{"compound": "Si(100)-(2×1), with one F on each dimer atom", "system": "etch step (*Si)2(*SiF)SiF + F2(g) → (*Si)(*SiF)SiF2 + *SiF (F2 breaking the Si-Si back bond), 1.18 nm² cell", "method": "r2SCAN+rVV10", "zero-point correction to ΔE_r, infinitely separated reactants to product [eV]": 0.08}
{"compound": "Al-doped, O-deficient tetragonal ZrO2 (P42/nmc) with Al on 6.25% of cation sites and compensating vacancies on 1.56% of O sites", "system": "lattice-matched to the polar phase's (111) plane under -1% biaxial strain, own minimum-energy orientation, cation disorder from a single Zr30Al2O63 SQS", "method": "r2SCAN+rVV10", "remark": "not checked against measurements", "pseudocubic lattice parameter, shortest axis [angstrom]": 5.059, "middle pseudocubic lattice parameter [angstrom]": 5.066, "longest cell edge in the pseudocubic setting [angstrom]": 5.213}
{"compound": "the reactant complex of the gas-phase reaction MoOF4 + SiH(OSiH3)3 → MoO(Si(OSiH3)3)F3 + HF", "system": "singlet; second reactant: a molecular model of a hydride; surface modeled: silica", "method": "ωB97X-D3(BJ)", "separation of the hydrogen and fluorine atoms between which the reaction forms a bond [angstrom]": 2.68, "Mayer bond order of the new H–F bond made by the reaction": 0.00}
{"compound": "gaseous SiMeBr2", "system": "name: dibromo(methyl)silicon", "method": "B2GP-PLYP-D3(BJ)//ωB97X-D3(BJ)", "remark": "not checked against measurements", "vertical ionisation energy (VIE) [eV]": 8.20, "AIE [eV]": 7.11, "electron affinity at the fixed neutral geometry [eV]": 1.42, "electron affinity E(optimized neutral) − E(optimized anion) [eV]": 2.33, "anion VDE [eV]": 3.06}
{"compound": "bare Mo(110)", "system": "TaCl5 adsorbed, 1.12 nm² cell", "method": "r2SCAN+rVV10", "change in surface dipole moment per simulation cell upon adsorption (positive when its positive end faces outward) [e Å]": -0.40, "work function change upon adsorption [eV]": 0.60, "vibrational zero-point term in the adsorption energy [eV]": 0.00, "harmonic entropy change of adsorption, ΔS_ads(250 °C, 1 bar) [J/(mol K)]": -182}
{"compound": "a free-standing (100) film of 6 cation layers cut from β (C2/m) Ga2O3", "system": "indexed on a 12.2 × 3.0 × 5.8 Å cell, 2×1 cell, with 2 NH3 taken up on each face per 35 Å² cell", "method": "r2SCAN+rVV10", "remark": "not checked against measurements; some molecules are loosely bound and turn easily; sensitive to the arrangement of H", "magnitude of the vacuum-level offset between the two faces [eV]": 0.00, "ionisation potential shift relative to the clean slab (measured from the bulk valence band maximum, averaged over the two faces) [eV]": -2.14}
{"compound": "a-InGaZnO4 at a low density of 5.53 g/cm³", "system": "In atom (bonded to 5 O; 2.86 Å from the defect) at an O vacancy holding two H (charge +2; as one H on metal and a hydroxyl; the missing O was bonded to 2 In, 1 Ga and 1 Zn; nearest metals Ga at 1.7 Å, Zn at 2.0 Å, In at 2.6 Å, In at 2.9 Å and Ga at 3.1 Å)", "method": "LAK on r2SCAN geometries", "remark": "such values missed their lab check, which had only other elements; a learned potential made the glass", "¹¹⁵In NQCC (C_Q) [MHz]": 206}
{"compound": "single W adatom on W(110) with a 3:1 W:Sn mixed surface layer", "method": "GGA-PBEsol", "remark": "not checked against measurements; the added element's arrangement is assumed", "activation energy for adatom hopping along the easiest direction [eV]": 2.288, "exchange-mechanism migration barrier of the adatom at the surface [eV]": 2.096}
{"compound": "isolated neutral B–P atom pair", "system": "best candidate found for the electronic ground state", "method": "scalar-relativistic r2SCAN", "HOMO eigenvalue at an interatomic distance of 0.3 Å [eV]": -9.08, "HOMO eigenvalue at an interatomic distance of 0.35 Å [eV]": -8.58, "HOMO eigenvalue at an interatomic distance of 0.4 Å [eV]": -8.11, "HOMO eigenvalue at an interatomic distance of 0.45 Å [eV]": -7.73, "HOMO eigenvalue at an interatomic distance of 0.5 Å [eV]": -7.44, "HOMO eigenvalue at an interatomic distance of 0.6 Å [eV]": -7.11}
{"compound": "amorphous InZnO_x (In/Zn = 1/1)", "system": "O atom (bonded to 3 In and 1 Zn at 2.00 to 2.35 Å), defect-free quenched configuration #2", "method": "r2SCAN with semicore states", "remark": "such values missed their lab check; a learned potential made the glass", "electric quadrupole coupling constant C_Q of the O-17 nucleus [MHz]": 1.93}
{"compound": "gaseous RuF2(CO)2", "system": "name: dicarbonyldifluororuthenium", "method": "binary-encounter-Bethe (BEB) theory on Hartree-Fock orbitals with an ωB97M-V threshold", "remark": "not checked against measurements; Hartree-Fock's electronic state may differ from DFT's; a ground state's spin is unsure", "12 eV total electron ionisation (EI) cross-section [Å²]": 0.135, "15 eV total electron ionisation (EI) cross-section [Å²]": 0.498, "20 eV total electron ionisation (EI) cross-section [Å²]": 1.84, "30 eV total electron ionisation (EI) cross-section [Å²]": 5.26, "50 eV total electron ionisation (EI) cross-section [Å²]": 8.88, "70 eV total electron ionisation (EI) cross-section [Å²]": 10.3}
{"compound": "pristine (001) facet of C54-type TiSi2", "system": "N atom (bonded to 2 C and Si, and to Ti of the surface) of intact adsorbed SiMe2(NMe2)2, at a coverage of 0.64/nm²", "method": "r2SCAN ΔSCF on r2SCAN+rVV10 geometries", "remark": "not checked against measurements; the thin slab distorts; the surface is metastable, as it has a lower form; the hole is probably overscreened in this small cell", "ΔBE(N 1s) vs. N bonded to 2 C and Si in Me2Si(NMe2)2(g) after adding Φ of the adsorbate-free surface [eV]": 0.07, "final-state (screening) part of the N 1s shift (relative to N bonded to 2 C and Si in gaseous SiMe2(NMe2)2, after adding the adsorbate-free surface's work function) [eV]": -2.08}